DFT results

We ran DFT (r2SCAN) on tetragonal LaNbGe (space group I4/mmm, No. 139) and found that its shortest Nb–Ge distance is 2.79 Å and its shortest La–Ge distance is 3.08 Å.

When rhombohedral Tl2FeHfO6 (space group R3, No. 146) is calculated with r²SCAN+U, the shortest Fe–O distance is 1.98 Å, the shortest Hf–O distance is 2.07 Å and the shortest Tl–O distance is 2.20 Å.

When monoclinic IrSe2F (space group C2/m, No. 12) is calculated with DFT (r2SCAN), the shortest Ir–F distance is 2.14 Å and the shortest Ir–Se distance is 2.39 Å.

We ran DFT (r2SCAN) on orthorhombic YHf2Cu4Si4 (space group Immm, No. 71) and found that its Si–Si nearest-neighbor distance is 2.37 Å, its shortest Cu–Si distance is 2.39 Å, its shortest Hf–Si distance is 2.81 Å and its shortest Y–Si distance is 2.85 Å.

When tetragonal MoNi12Al3 (space group P4/mmm, No. 123) is calculated with DFT (r2SCAN), the shortest Ni–Al distance is 2.46 Å, the Ni–Ni nearest-neighbor distance is 2.48 Å and the shortest Mo–Ni distance is 2.51 Å.

When tetragonal Ce2OsPt3Si4 (space group P-4m2, No. 115) is calculated with DFT (r2SCAN), the shortest Pt–Si distance is 2.43 Å, the shortest Os–Si distance is 2.46 Å and the shortest Ce–Pt distance is 3.20 Å.

We ran DFT (r2SCAN) on hexagonal V3Rh5Pd (space group P63/mcm, No. 193) and found that its shortest V–Rh distance is 2.40 Å, its Pd–Pd nearest-neighbor distance is 2.66 Å and its Rh–Rh nearest-neighbor distance is 2.66 Å.

We ran DFT (r2SCAN) on tetragonal Sr2NiPd3Ge4 (space group P-4m2, No. 115) and found that its shortest Ni–Ge distance is 2.47 Å, its shortest Pd–Ge distance is 2.47 Å and its shortest Sr–Pd distance is 3.31 Å.

We ran DFT (r2SCAN) on monoclinic Mg3Au3Ga2 (space group C2/m, No. 12) and found that its shortest Au–Ga distance is 2.69 Å and its shortest Mg–Au distance is 2.75 Å.

When triclinic C16H9BCl4F2N2O (space group P-1, No. 2) is calculated with r²SCAN+rVV10, the shortest C–H distance is 1.08 Å, the shortest C–N distance is 1.34 Å, the shortest C–O distance is 1.34 Å, the shortest B–F distance is 1.38 Å, the C–C nearest-neighbor distance is 1.38 Å and the shortest C–Cl distance is 1.68 Å.

When triclinic BeFe2Br8 (space group P1, No. 1) is calculated with r²SCAN+U+rVV10, the shortest Be–Br distance is 2.20 Å and the shortest Fe–Br distance is 2.28 Å.

We ran DFT (r2SCAN) on BaSr2In6 (space group P6/mmm) and found that its In–In nearest-neighbor distance is 2.78 Å, its shortest Sr–In distance is 3.73 Å and its shortest Ba–In distance is 3.75 Å.